Computed values

SiC (space group C2, monoclinic), neutral Si-on-C antisite (Si_C) (site 3 of 3), in the carbon-rich limit, using a cell of 30 atoms
functional: PET-MAD-S 1.6 (machine-learned potential)
defect formation enthalpy ΔH_f: -0.67 eV

In2PAs (space group P3m1), (11-20) surface, 6.3 Å film
functional: LDA
E_surf: 0.67 J/m²

ordered Ge0.5Si0.5O2 (space group P21, monoclinic), (001) surface, 7.1 Å thick film
functional: PBEsol+D3(BJ)
computed bandgap energy: 2.75 eV

GaAlS3 (space group Cm, monoclinic)
functional: GGA-PBEsol
lattice parameter a: 15.29 Å
b-axis lattice constant: 3.623 Å
unit cell dimension c: 7.001 Å
density: 3.390 g/cm³
mean nearest-neighbour (NN) spacing: 2.304 Å
lattice angle β of the conventional cell: 103.0 deg

SnGeSi4O12 (space group C2, monoclinic)
functional: GGA-PBE
density: 3.830 g/cm³
mean nearest-neighbour (NN) spacing: 1.666 Å
lattice parameter a: 9.689 Å
b-axis lattice constant: 8.788 Å
unit cell dimension c: 5.374 Å
lattice angle β of the conventional cell: 110.0 deg

VMo3 (space group Cmmm, orthorhombic), (010) surface, 8.8 Å thick film
functional: GGA-PBEsol
D(E) averaged from about 0.2 eV below to about 0.2 eV above E_F: 0.874 states/eV per atom

PdNi3 (space group Pmmn, orthorhombic)
functional: MEAM (force field)
lowest optical phonon frequency at Γ (imaginary shown as negative): 128.1 cm^-1

In2Ga3PAs4 (space group I-4m2, tetragonal), substitutional Se impurity at the As site (Se_As) (next to 2 Ga and 2 In), x_Se = 25%
functional: LDA
computed electronic gap between occupied and empty levels: 0.000 eV